Simulation summary

Q: What does r²SCAN+rVV10 give for C11H10N2O3S (space group P-1)?
A: The mean atomic volume is 9.3 A^3/atom.

Q: What does r²SCAN+rVV10 give for NiZnTe (space group R3m)?
A: The σ_abs/V for a small spherical nanoparticle in water at λ = 400–700 nm is 20 μm²/μm³ and the σ_abs/V for a small spherical nanoparticle in water at λ = 700–1350 nm is 7.6 μm²/μm³.